Q: What does HSE06+D3(BJ)//r²SCAN+rVV10 give for a 6-atom Ni cluster on α-cristobalite SiO2(101) with 2.4 OSiMe3 and 2.4 OH per nm² (lowest form found, unreacted with the surface) (remark: the same calculation in r2SCAN+rVV10 missed its lab check; may include a change of the surface itself; an atom lies within the surface; includes the cost of raising sunken adatoms to the surface; rests on an intact structure that is metastable against reacting with the surface; the program warned about an electronic state)?
A: The binding energy per atom against isolated adatoms (positive if bound) is 1.06 eV.

Task: estimate the PBEsol result for a 3-atom Mn cluster on monolayer MoSe2 (lowest form found, unreacted with the surface) (remark: the same calculation in r2SCAN+rVV10 missed its lab check; rests on an intact structure that is metastable against reacting with the surface).
Answer: binding energy per atom against isolated adatoms (positive if bound) 0.81 eV, energy to detach one atom as an isolated adatom 1.66 eV and binding energy per atom against free atoms (positive if bound) 1.91 eV